DFT results

Within r2SCAN, the Re(V) defect in L12 VCo3 (1 in 8) is found to have a N(E) within ~0.4 eV of EF of 0.801 states/eV per atom.
Within v2-sregTM, Rh3NiAl4 [P4/mmm] is found to have a N(E) within ~0.4 eV of EF of 0.368 states/eV per atom.
Within PBEsol, W5Si3 [C2/c] is found to have a N(E) within ~0.4 eV of EF of 0.588 states/eV per atom.
The Au(Co) defect (next to 4 Co and 8 Pt) in FeCo2Pt3Ni2 [P4mm] (12.5% Au) was studied in optPBE-vdW, where its N(E) within ~0.4 eV of EF equals 1.269 states/eV per atom, its DOS spin polarization near EF equals -47.98 %, its total magnetic moment per cell equals 33.58 Bohr magnetons and its largest atomic spin magnetic moment equals 2.760 Bohr magnetons.
The neutral Mg(Hf) defect in MgHfAl2 [P4/mmm] (32-atom cell) was studied in r2SCAN+rVV10+SOC, where its N(E) within ~0.4 eV of EF equals 0.319 states/eV per atom.
The neutral B(i) defect in Ni3Cu [I4/mmm] (32-atom cell) was studied in PBEsol, where its N(E) within ~0.4 eV of EF equals 1.324 states/eV per atom, its DOS spin polarization near EF equals -43.41 %, its total magnetic moment per cell equals 9.863 Bohr magnetons and its largest atomic spin magnetic moment equals 0.515 Bohr magnetons.
Within r2SCAN, CoIrGe2 [P2_1] is found to have a N(E) within ~0.4 eV of EF of 0.480 states/eV per atom and a mixing enthalpy with respect to P213 CoGe and P213 IrGe of 5.186 meV atom⁻¹.
The In(Zn) defect in HfZnAl2 [P4/mmm] (1 in 8) was studied in HSE06, where its N(E) within ~0.4 eV of EF equals 0.214 states/eV per atom.